Simulation summary

Calculations on antimony at the molybdenum position in ordered W0.5Mo0.5SSe (No. 187) (substitution level 1/4) with PBE+D3(BJ) (remark: doubtful) yield a total spin moment m_s of the cell of 0.188 μB and a largest atomic spin magnetic moment of 0.045 μB.